TASK run on O-vacancy–N complex near the interface of SiO2 on the basal polar faces of 4H-SiC, 0.7 Å into the amorphous SiO2 from interface 2, the C face, (000-1), of 4H-SiC against SiO2 (remark: one site in one model; shallow levels aren't counted) finished: thermodynamically stable charge state with EF at the 4H-SiC valence band maximum = 1 e, stable charge state for EF at the 4H-SiC conduction band minimum = -1 e